{"formula": "ThLaCaB3N6", "sg": "No. 2", "xc": "r2SCAN+rVV10", "average volume per atom [Å³ per atom]": 12.3}
{"formula": "ScY2H6", "sg": "No. 71", "xc": "r2SCAN", "shear modulus of elasticity [GPa]": 61, "Young's modulus (Y) [GPa]": 149}
{"formula": "NbO4SeF", "sg": "No. 14", "xc": "r2SCAN+rVV10", "mass per unit volume [g cm⁻³]": 4.14, "energy above the convex hull of competing phases [meV atom⁻¹]": 95, "E_coh [eV per atom]": 5.11}
{"formula": "In2SiTe5", "sg": "No. 2", "xc": "r2SCAN+rVV10", "mass per unit volume [g cm⁻³]": 5.12, "energy above the convex hull of competing phases [meV atom⁻¹]": 83, "E_coh [eV per atom]": 3.06}
{"formula": "BaW2O7", "sg": "P21/c", "xc": "r2SCAN", "net magnetic moment μ [μB/atom]": 0.00}
{"formula": "GeTc2O6(11-22) surface", "sg": "No. 162", "xc": "r2SCAN", "surface energy [J/m²]": 1.43}
{"formula": "V3CrRu6Zn2", "sg": "P-3m1", "xc": "r2SCAN", "largest atomic magnetic moment [μB]": 2.10, "volume magnetization μ0M [T]": 0.00, "absolute spin polarisation at the Fermi level [%]": 0.00, "FM stabilisation energy against the most favourable competing order [meV per magnetic atom]": -44}
{"formula": "Sc2MoFe3", "sg": "R-3m", "xc": "r2SCAN", "bulk modulus [GPa]": 125}
{"formula": "VCr2O5", "sg": "No. 2", "xc": "r2SCAN", "formation energy per atom [eV per atom]": -2.49}
{"formula": "La3Cr2N6", "sg": "I4/mmm", "xc": "r2SCAN", "formation energy per atom [eV per atom]": -1.19}
{"formula": "Fe4Mo3NbSi3P", "sg": "No. 6", "xc": "r2SCAN", "net magnetic moment μ [μB/atom]": 0.03}
{"formula": "VTi3Sr4N8", "sg": "No. 99", "xc": "r2SCAN", "formation energy per atom [eV per atom]": -1.52}
{"formula": "Zr3CsF13", "sg": "No. 166", "xc": "r2SCAN+rVV10", "mass per unit volume [g cm⁻³]": 4.13, "energy above the convex hull of competing phases [meV atom⁻¹]": 39, "E_coh [eV per atom]": 5.75}
{"formula": "ScV6O8", "sg": "I-42m", "case": "element: Li", "xc": "r2SCAN", "mean binding energy of lithium atoms in the host's interstices [eV]": 1.95, "average Li insertion potential vs. Li metal [V]": 1.95, "volume expansion upon Li insertion [%]": 1.7, "ΔE vs. competing phases (Li-filled host) [meV atom⁻¹]": 50, "largest strain induced by full lithium uptake [%]": 0.80}
{"formula": "CuPdO2", "sg": "P2/m", "xc": "r2SCAN+U", "largest atomic magnetic moment [μB]": 0.62, "volume magnetization μ0M [T]": 0.00, "FM stabilisation energy against the most favourable competing order [meV per magnetic atom]": -16}
{"formula": "Bi5MnLaCa3", "sg": "No. 166", "xc": "r2SCAN", "average volume per atom [Å³ per atom]": 33.5}